Simulation summary

1. Nb4FeP (space group I422): DFT (r2SCAN) rigidity modulus 109 GPa, Young's modulus (Y) 276 GPa
2. L12-ordered CoNi3: the RPA on formation and cohesion (on r2SCAN's orbitals) RPA atomization energy per atom 4.27 eV per atom
3. FeRh2Cd (space group P4/mmm): PBEsol+DMFT at 600 K with a fixed double counting magnetic-ion character at the poorer band edge in DMFT, set to 0 if gapless or if a wide band determines the gap 0.00 %, mean long-time local moment on iron in dynamical mean-field theory 2.93 Bohr magnetons
4. Mn3Ga2O8 (space group C2/m): DFT (r2SCAN) largest site-resolved magnetic moment 3.21 Bohr magnetons, saturation magnetisation μ_0M_s 0.00 T, lowest energy among non-FM spin configurations, referenced to FM -39 meV per magnetic atom